Simulation summary

r2SCAN+U gives Ac2Cu2O5 in Pbam a maximum on-site magnetic moment of 0.59 Bohr magnetons, a volume magnetization μ_0M of 0.00 T and an E(lowest non-FM order) − E(FM) of -154 meV per magnetic atom. r2SCAN+U predicts that Rh15FeO24 in P1, #1 has a maximum on-site magnetic moment of 3.89 Bohr magnetons, a volume magnetization μ_0M of 0.00 T and an E(lowest non-FM order) − E(FM) of -5 meV per magnetic atom. r2SCAN+U gives SnNiSi2O7 in C2, #5 a maximum on-site magnetic moment of 1.74 Bohr magnetons, a volume magnetization μ_0M of 0.00 T and an E(lowest non-FM order) − E(FM) of -1 meV per magnetic atom. r2SCAN+U predicts that Pt2NiZnO4 in F222, #22 has a maximum on-site magnetic moment of 1.62 Bohr magnetons, a volume magnetization μ_0M of 0.00 T and an E(lowest non-FM order) − E(FM) of -33.2 meV per magnetic atom. r²SCAN gives Mn10Co3N13 in R3m, #160 a maximum on-site magnetic moment of 3.36 Bohr magnetons, a volume magnetization μ_0M of 0.00 T, an absolute spin polarisation at the Fermi level of 0.00 % and an E(lowest non-FM order) − E(FM) of -80 meV per magnetic atom. r2SCAN+U gives Na3SrFe2P3O12 in R-3c, #167 a maximum on-site magnetic moment of 3.47 Bohr magnetons, a volume magnetization μ_0M of 0.00 T and an E(lowest non-FM order) − E(FM) of -4 meV per magnetic atom. r2SCAN+U predicts that VAlK6O6 in Cm, #8 (remark: the magnetic order is undecided) has a maximum on-site magnetic moment of 1.32 Bohr magnetons, a volume magnetization μ_0M of 0.09 T and an E(lowest non-FM order) − E(FM) of 0.0 meV per magnetic atom. r²SCAN predicts that Ti4O5F in C2, #5 has a maximum on-site magnetic moment of 0.25 Bohr magnetons, a volume magnetization μ_0M of 0.00 T and an E(lowest non-FM order) − E(FM) of -3 meV per magnetic atom. r²SCAN predicts that La4CaN4 in I4/m, #87 (remark: the magnetic order is undecided) has a maximum on-site magnetic moment of 0.05 Bohr magnetons, a volume magnetization μ_0M of 0.06 T and an absolute spin polarisation at the Fermi level of 4 %. r²SCAN gives dicobalt carbide in Pnnm, #58 a maximum on-site magnetic moment of 0.69 Bohr magnetons, a volume magnetization μ_0M of 0.00 T, an absolute spin polarisation at the Fermi level of 0.00 % and an E(lowest non-FM order) − E(FM) of -19 meV per magnetic atom. r²SCAN predicts that Al2NiSc in P4/mmm, #123 (remark: the magnetic order is undecided) has a maximum on-site magnetic moment of 0.26 Bohr magnetons, a volume magnetization μ_0M of 0.07 T, an absolute spin polarisation at the Fermi level of 27 % and an E(lowest non-FM order) − E(FM) of 0.5 meV per magnetic atom. r2SCAN+U predicts that CsTlNi2Mo3O12 in P213 (remark: the magnetic order is undecided) has a maximum on-site magnetic moment of 1.72 Bohr magnetons, a volume magnetization μ_0M of 0.00 T and an E(lowest non-FM order) − E(FM) of -2 meV per magnetic atom. r²SCAN gives TiNi7Li3O11 in Cm, #8 (remark: the magnetic order is undecided) a maximum on-site magnetic moment of 1.60 Bohr magnetons, a volume magnetization μ_0M of 0.06 T, an absolute spin polarisation at the Fermi level of 97 % and an E(lowest non-FM order) − E(FM) of -83 meV per magnetic atom. r2SCAN+U gives MnO in I-4m2 a maximum on-site magnetic moment of 3.99 Bohr magnetons, a volume magnetization μ_0M of 0.00 T and an E(lowest non-FM order) − E(FM) of -178.1 meV per magnetic atom. In the lab, MnO (rock-salt, Fm-3m) shows an ordered moment of 4.7 μB (for Mn). r2SCAN+U predicts that NbMnBO5 in P-1, #2 has a maximum on-site magnetic moment of 4.15 Bohr magnetons, a volume magnetization μ_0M of 0.00 T and an E(lowest non-FM order) − E(FM) of -2 meV per magnetic atom. r²SCAN gives Mn4NiMgSr2O12 in C2/m, #12 (remark: the magnetic order is undecided) a maximum on-site magnetic moment of 2.54 Bohr magnetons, a volume magnetization μ_0M of 0.09 T and an E(lowest non-FM order) − E(FM) of -17 meV per magnetic atom.